Simulation summary

Calculations on LiLa2AuO2Te2 [P-4m2, no. 115] with HISS yield a calculated bandgap of 2.30 eV.
With DD-RSH-CAM, we obtain for Rb2CdZnF6 [Fm-3m, no. 225] a calculated direct band gap of 9.355 eV.
With PBEsol, we obtain for BaTaP2 [R-3m, no. 166] a mean atomic volume of 21.5 Å³ per atom.
With PBEsol, we obtain for Y2O2Te [I4/mmm, no. 139] (ε_biax = -1.6% in the (110) plane) an a-axis length of 3.875 Å, a length of lattice vector c of 12.10 Å, a calculated density of 6.166 g/cm3, an avg. NN distance r_NN of 2.439 Å, a smallest first-neighbour distance of oxygen of 2.215 Å and a longest O bond length in the first coordination shell of 2.215 Å.
With WC, we obtain for AlB2-type MgB2 [P6/mmm] a N(E) within ~0.2 eV of E_F of 0.236 states/eV per atom and a Fermi-surface average of v_F of 8.356 10⁵ m/s.
Calculations on MgTiGa2 [P4/mmm, no. 123] (-0.8% uniaxial strain parallel to [001]) with mTASK yield a N(E) within ~0.2 eV of E_F of 0.320 states/eV per atom and a Fermi-surface average of v_F of 6.025 10⁵ m/s.
With PET-OMat-S (machine-learned potential), we obtain for Hg4SeTe3 [Pm] a VRH shear modulus G of 12.65 GPa, a Hill-averaged Young's modulus of 33.92 GPa, a Poisson's ratio (Voigt–Reuss–Hill average) of 0.340, a longitudinal sound velocity v_l (polycrystalline) of 2.652 km/s, a S-wave velocity of the polycrystalline material of 1.306 km/s and a θ_D from the mean sound velocity of 133.0 K.
Calculations on Zr3V3N4 [R32] with optB88-vdW yield a calculated bandgap of 0.00 eV.
With PBEsol+D3(BJ), we obtain for SrAl2S4 [I422, no. 97] (ε_biax = +1.6% in the (110) plane) a mean atomic volume of 22.3 Å³ per atom.
Calculations on Y3Ir2CuAl3 [P-62m] with MACE-MPA-0 (machine-learned potential) yield a lowest zone-center optical phonon frequency (negative if imaginary) of 68.36 cm^-1.
With r2SCAN, we obtain for Sn2SiGe2 [R3m] (at 8 GPa) a lowest zone-center optical phonon frequency (negative if imaginary) of 22.75 cm^-1.
With LDA, we obtain for Ga2AlBAs4 [P-42m] a formation energy from the elements of -0.17 eV/atom.
With MACE-MPA-0 (machine-learned potential), we obtain for AgSeO3 [P21/m] (+3% biaxial strain in the (001) plane) (remark: without LO-TO splitting) a highest phonon wavenumber at q = 0 (without LO–TO splitting) of 808 cm^-1.
Calculations on γ-Ge3N4 [Fd-3m] (at 5 GPa) with PBEsol yield a mean atomic volume of 9.8 Å³ per atom.
With HISS, we obtain for L21 TiRu2Ga a lowest zone-center optical phonon frequency (negative if imaginary) of 200.8 cm^-1.
Calculations on Co3PdMn4 [Im-3m, no. 229] with r2SCAN yield a N(E) within ~0.2 eV of E_F of 0.729 states/eV per atom, a spin polarisation near the Fermi level of 68.86 % and a largest single-site spin moment (m_max) of 3.430 Bohr magnetons.
With r2SCAN+SOC, we obtain for In2AsN [P4/mmm, no. 123] (P = 6 GPa) a mean atomic volume of 17.2 Å³ per atom.
Calculations on MgZn3STe3 [Pm, no. 6] with PBEsol yield a θ_D from the mean sound velocity of 230.4 K.
Calculations on HfNiCuIn [F-43m] with PBEsol yield an elastic tensor component C44 of 86.66 GPa, a direction-averaged Drude plasma frequency of 3.874 eV, a mean ρ_0 × λ over crystal directions of 15.82 10⁻¹⁶ Ω m², a Poisson's ratio (Voigt–Reuss–Hill average) of 0.329, a longitudinal sound velocity v_l (polycrystalline) of 4.507 km/s and a S-wave velocity of the polycrystalline material of 2.276 km/s.
Calculations on TaNb4N5 [P-6m2, no. 187] with HSE06 yield a bulk modulus B_0 of 357 GPa.
With HSE06, we obtain for InGaAsP [P-4m2, no. 115] (+0.75% uniaxial strain parallel to [001]) a calculated bandgap of 1.14 eV.
With PET-MAD-S 1.6 (machine-learned potential), we obtain for Cs3Rb3H3BrCl2 [Cm, no. 8] a formation energy from the elements of -1.21 eV/atom.
With rVV10, we obtain for V8Se3S [I4mm, no. 107] a mean atomic volume of 16.1 Å³ per atom.
With MACE-MPA-0 (machine-learned potential), we obtain for TiCrSi4C6 [Pmm2, no. 25] a mean atomic volume of 11.0 Å³ per atom.